Computed values

DFT-r2SCAN gives Pd$_3$Ca$_2$Ge (space group R$\bar{3}$m) a calculated band gap E$_g$ of 0.0 eV.